PdCoGe2 [Pmn2_1, orthorhombic], (100) face, 6.8 Å thick layer
functional: DFT (PBE)
density of states within about 0.2 eV of the Fermi energy: 0.584 states/eV per atom

FeMn [P4/mmm], (101) surface, 4.0 Å film
functional: DFT-LDA
remark: doubtful
density of states within about 0.2 eV of the Fermi energy: 1.182 states/eV per atom

PdPtSbSn [P3m1], (11-20) surface, 4.1 Å film
functional: DFT (PBEsol)
density of states within about 0.2 eV of the Fermi energy: 0.301 states/eV per atom

NbW3 [Cmmm], (010) surface, 9.0 Å film
functional: DFT-LDA
density of states within about 0.2 eV of the Fermi energy: 0.787 states/eV per atom